Computed values

r²SCAN gives monoclinic yttrium copper silicide (Y₃Cu₂Si₄) [C2/m, monoclinic] a bare conduction-electron plasma energy E_p of 3.42 eV, a lowest principal unscreened plasma frequency of 2.63 eV, a lowest plasmon energy of 15.39 eV, a solar absorptance of an opaque sample of 50 %, a luminous transmittance T_lum for a 10 nm thin film of 29 % and a width of the hyperbolic region of 0.00 eV.
r²SCAN gives orthorhombic Sc-Nb compound ScNb₅ [Cmmm, orthorhombic] a bare conduction-electron plasma energy E_p of 5.09 eV, a lowest principal unscreened plasma frequency of 4.01 eV, a lowest plasmon energy of 10.21 eV, a plasmonic quality factor −ε_1/ε_2 at 633 nm of 0.47, a solar absorptance of an opaque sample of 32 % and a luminous transmittance T_lum for a 10 nm thin film of 26 %.